1. CaV$_{2}$O$_{6}$ (calcium metavanadate) in #12: r2SCAN meta-GGA first-neighbor distance r(V–O) 1.62 Å, first-neighbor distance r(Ca–O) 2.33 Å
2. Ag$_{2}$Cu$_{5}$ in #12: r2SCAN meta-GGA smallest copper–copper separation d$_{min}$ 2.47 Å, first-neighbor distance r(Cu–Ag) 2.67 Å
3. Tl₂AuAsBr₆ in P1, No. 1: r²SCAN+rVV10 first-neighbor distance r(Au–Br) 2.42 Å, first-neighbor distance r(As–Br) 2.46 Å, first-neighbor distance r(Tl–Au) 3.12 Å
4. Ba6IrO2 in C2/c: r²SCAN+rVV10 first-neighbor distance r(Ba–O) 2.41 Å, first-neighbor distance r(Ba–Ir) 2.97 Å
5. ordered InAs$_{0.75}$P$_{0.25}$ in #215: r²SCAN+rVV10 first-neighbor distance r(In–P) 2.57 Å, first-neighbor distance r(In–As) 2.63 Å
6. Gd$_{2}$Ba$_{3}$O$_{7}$ in #139: r2SCAN meta-GGA first-neighbor distance r(Gd–O) 2.20 Å, first-neighbor distance r(Ba–O) 2.54 Å
7. AsP in #12: r²SCAN+rVV10 smallest phosphorus–phosphorus separation d$_{min}$ 2.22 Å, first-neighbor distance r(As–P) 2.35 Å
8. BiNb in #51: r²SCAN+rVV10 smallest niobium–niobium separation d$_{min}$ 2.81 Å, first-neighbor distance r(Nb–Bi) 2.88 Å
9. ordered VSe$_{0.5}$S$_{1.5}$ in #12: r²SCAN+rVV10 first-neighbor distance r(V–S) 2.30 Å, first-neighbor distance r(V–Se) 2.49 Å
10. Mg3Nb6O11 in P-3m1: r2SCAN meta-GGA first-neighbor distance r(Mg–O) 1.97 Å, first-neighbor distance r(Nb–O) 2.08 Å
11. SbSeI (antimony selenoiodide) in #11: r²SCAN+rVV10 first-neighbor distance r(Sb–Se) 2.67 Å, first-neighbor distance r(Sb–I) 3.16 Å
12. HfCu$_{2}$Sr$_{2}$S$_{5}$ in #12: r2SCAN meta-GGA first-neighbor distance r(Cu–S) 2.30 Å, first-neighbor distance r(Hf–S) 2.55 Å, first-neighbor distance r(Sr–S) 2.93 Å
13. lithium niobite (LiNbO$_{2}$): r2SCAN meta-GGA first-neighbor distance r(Li–O) 2.11 Å, first-neighbor distance r(Nb–O) 2.14 Å
14. Ga$_{2}$Sr$_{3}$As$_{4}$ in #15: r²SCAN+rVV10 first-neighbor distance r(Ga–As) 2.46 Å, first-neighbor distance r(Sr–As) 3.05 Å
15. BiMnBaF in #129: r²SCAN+rVV10 first-neighbor distance r(Ba–F) 2.66 Å, first-neighbor distance r(Mn–Bi) 2.83 Å
16. Ni$_{12}$Hf$_{2}$P$_{7}$ in #174: r2SCAN meta-GGA first-neighbor distance r(Ni–P) 2.15 Å, first-neighbor distance r(Hf–P) 2.76 Å
17. NbCoO$_{4}$ in #12: r2SCAN meta-GGA first-neighbor distance r(Nb–O) 1.78 Å, first-neighbor distance r(Co–O) 1.85 Å
18. NaMnCl5 in C2/c: r²SCAN+U+rVV10 first-neighbor distance r(Mn–Cl) 2.26 Å, first-neighbor distance r(Na–Cl) 2.81 Å
19. Ba3YIr2O9 in P63/mmc: r2SCAN meta-GGA first-neighbor distance r(Ir–O) 1.96 Å, first-neighbor distance r(Y–O) 2.20 Å, first-neighbor distance r(Ba–O) 2.90 Å
20. orthorhombic antimony selenide: r²SCAN+rVV10 first-neighbor distance r(Sb–Se) 2.60 Å
21. Sn$_{2}$Ba$_{3}$P$_{4}$ in #14: r²SCAN+rVV10 first-neighbor distance r(Sn–P) 2.50 Å, first-neighbor distance r(Ba–P) 3.19 Å
22. CeNCl in #166: r²SCAN+rVV10 first-neighbor distance r(Ce–N) 2.28 Å, first-neighbor distance r(Ce–Cl) 2.88 Å
23. chalcopyrite silver indium telluride: r²SCAN+rVV10 first-neighbor distance r(Ag–Te) 2.77 Å, first-neighbor distance r(In–Te) 2.81 Å
24. BaMg(CO$_{3}$)$_{2}$ (barium magnesium carbonate) in #166: r2SCAN meta-GGA first-neighbor distance r(C–O) 1.28 Å, first-neighbor distance r(Mg–O) 2.06 Å, first-neighbor distance r(Ba–O) 2.94 Å